Simulation summary

Q: What does DFT-HSE06 give for Zr2Ni2Sn (space group P42/mnm) (r2SCAN structure)?
A: The product ρλ of resistivity and mean free path (constant mean free path, along a) is 37.5 ×10⁻¹⁶ Ω m², the product ρλ of resistivity and mean free path (constant mean free path, along c) is 21.0 ×10⁻¹⁶ Ω m² and the product ρλ of resistivity and mean free path (constant mean free path, from the conductivity's mean over directions) is 29.7 ×10⁻¹⁶ Ω m².

Task: estimate the optB86b-vdW on r²SCAN geometries result for Li diffusing by the vacancy mechanism in NiSi (space group Pnma) (Si-site species + V_Si pair, cell setting with b < a < c) (remark: not checked against measurements).
Answer: solute-vacancy binding energy (positive if they attract) -0.13 eV

Task: estimate the RPBE//rev-vdW-DF2 result for the loss of one H atom from adsorbed RuH$_{2}$(PF$_{3}$) to the Ru(0001) surface, leaving RuH(PF$_{3}$)* and H* (remark: the barrier may be too low, as DFT didn't follow the whole path).
Answer: activation barrier from the adsorbed reactant 0.06 eV

Q: What does one-shot HSE06 on r²SCAN+rVV10 orbitals and geometries give for an unsupported 6-cation-layer ZrO$_{2}$ (110) slab cleaved from the tetragonal P42/nmc phase (Miller indices referred to a 3.6 × 3.6 × 5.2 Å cell, 1 HCl adsorbed per 26 Å² surface cell on each side) (remark: not checked against measurements; the film left that phase as it relaxed, and what it became depends on the search)?
A: The excess energy per surface area (mean of both faces, relative to the crystal and free HCl at 0 K) is 0.159 J/m², the energy relative to the bulk monoclinic (P21/c) phase and free HCl at 0 K is 140.4 meV per cation and the energy change from the bare film (per HCl taken up, negative if favorable) is -2.685 eV.

Q: What does HSE06 ΔSCF on r²SCAN+rVV10 geometries give for an F atom (bonded to 5 Mg of the surface) of reacted CF2 (split into CO (with O from the slab, on Mg) and 2 × F (on Mg)) on bare (100) face of MgO (areal coverage of 0.71 per square nanometer) (remark: not checked against measurements; other products may be lower)?
A: The core-level F 1s binding-energy shift (relative to F bonded to C in gaseous CF2) is -5.46 eV.

Task: estimate the DD-PBE0 on HSE06 geometries result for the H–F complex (H$_{\mathrm{i}}$–F$_{\mathrm{O}}$) in ordered Hf$_{0.5}$Zr$_{0.5}$O$_{2}$ (space group Pc) (polar orthorhombic phase, Hf and Zr in alternate (001) planes, charge +1, spin 1/2, on the O site with 1 Hf and 2 Zr at a mean 2.11 Å, about C1 symmetry, nucleus: Zr with 6 O at 2.10 to 2.40 Å and 1 F at 2.20 Å, with the most spin) (remark: hardly checked against measurements for such a metal; this charge is never the stable one; much of the isotropic part may be the PAW potential's error; the isotropic part is numerically unsure by about 3 MHz; the orbital term is left out, and may be large; the isotropic part lacks core polarization).
Answer: isotropic ⁹¹Zr hyperfine coupling a 83.8 MHz

Q: What does DFT-PBEsol give for interstitial N at the Σ5 (310)[001] symmetric tilt grain boundary in θ-CuAl2 (area per solute atom of 0.91 nm²) (remark: not checked against measurements)?
A: The Rice-Wang change in the work of separation per solute atom (negative if embrittling) (solute at its most stable site on either fracture surface) is -0.34 eV.

Q: What does ωB97M-V//ωB97X-D3(BJ) give for the gas-phase dissociative electron attachment e⁻ + AlMe3(OH2) → AlMe2(OH2) + CH3⁻ (remark: not checked against measurements)?
A: The thermochemical threshold energy at 0 K is 3.74 eV.

Task: estimate the r²SCAN+rVV10 with PBEsol's Born charges and ε∞ result for a rutile TiO$_{2}$ supercell (16 formula units) containing 1 oxygen vacancy and 2 Dy substituting for Ti (lowest in energy of the configurations sampled, zero-stress P1 structure, undistorted rutile axes a ≤ b, monodomain at 0 K with strain held fixed) (remark: this method missed its lab check; the rutile cell is partly reconstructed; the rutile cell can't hold a distortion that may lower it; the field probably drives it into or near another form; the cell is polar, so this may be a frozen ferroelectric's response; undoped rutile TiO2 comes out much too soft).
Answer: permittivity between fields of ±1 MV/cm (along c) 194, polarization induced by 1 MV/cm (along c, in the stiffer sense) 9.30 μC/cm², energy density stored at 1 MV/cm (along c, in the stiffer sense) 4.45 J/cm³, polarization induced by 1 MV/cm (along c, in the softer sense) 24.97 μC/cm² and energy density stored at 1 MV/cm (along c, in the softer sense) 12.79 J/cm³

Q: What does transition-state theory on r²SCAN-D4//PBE0-D3(BJ) with Lindemann falloff give for the gas-phase reaction Ta(N(CH3)2)5 → TaH(N(CH3)2)4 + CH3NCH2 (remark: the same calculation in ωB97M-V missed its lab check on main-group rates; the saddle lies below the separated products)?
A: The log10 of the rate constant in s⁻¹ (300 °C, in 100 Pa of N2) is -1.2.

Task: estimate the r²SCAN-D4//PBE0-D3(BJ) result for the gas-phase reaction SiHBr3 → SiHBr2 + Br (remark: not checked against measurements).
Answer: reaction enthalpy at 298 K 365.9 kJ/mol

Task: estimate the scalar-relativistic r²SCAN result for an isolated pair of neutral Mo and Cs atoms (lowest electronic state found, spin-unrestricted).
Answer: net number of unpaired spins (0.35 Å apart) 1, net number of unpaired spins (0.4 Å apart) 3, net number of unpaired spins (0.45 Å apart) 3, net number of unpaired spins (0.5 Å apart) 3, net number of unpaired spins (0.6 Å apart) 1 and net number of unpaired spins (0.7 Å apart) 3

Task: estimate the RPBE//r²SCAN+rVV10 result for the etch step (*Si)2(*SiH)SiF + HF(g) → (*Si)(*SiH)SiF2 + *SiH (HF breaking the Si-Si back bond; biaxially strained by -2%) on Si(100)-(2×1), with one H on each dimer atom (1.14 nm² cell) (remark: not checked against measurements).
Answer: adsorption energy before reaction (negative if bound) -0.04 eV and reaction energy (from the separated reactants to the product) -0.28 eV

Task: estimate the PBE0-D3(BJ)/SMD//B3LYP-D4 result for nucleophilic cleavage of the Si–O bond of Si(OH)$_{3}$–OZr(OH)$_{3}$, a molecular model of zirconium silicate, by the F⁻ ion in water (3 additional explicit water molecules, 1 M etchant, associative pathway, not the lowest path found) (remark: this method missed its lab check; the metal has fewer neighbors than in many solids, so may react far more easily than its film; the metal may hold too few waters; forms with a further bridge, which can be much lower, were left out).
Answer: Gibbs energy barrier at 25 °C (largest rise from the reactants or any minimum reached first) 68.8 kJ/mol

Task: estimate the DFT-r2SCAN result for the Si-O pair (Si on Cu's site and interstitial O) in Cu (space group Fm-3m) (108-site supercell, 1.67 Å apart, sharing no host neighbours, O beside 4 Cu).
Answer: shortest O-Cu distance 2.04 Å

Task: estimate the r²SCAN+rVV10 result for a coherent epitaxial Ni film on W(100).
Answer: biaxial misfit strain (positive if stretched) (against its own fcc (100)) 29.0 % and biaxial misfit strain (positive if stretched) (against bcc (100) at the same volume per atom) 14.9 %